DFT results

Formula	Functional	Remark	Shortest interatomic distance to Fe at the equilibrium adsorption site (lowest in energy) [Å]	Height h at the preferred adsorption site, above the top atom of the clean surface [Å]	Bader charge at the most stable site [e]	Adatom local spin magnetic moment, magnitude, by Hirshfeld analysis at the energetically most favourable site [Bohr magnetons]
single vanadium atom on the (100) face of iron	RPBE	functionals disagree on its spin	2.41	1.38	0.40	2.38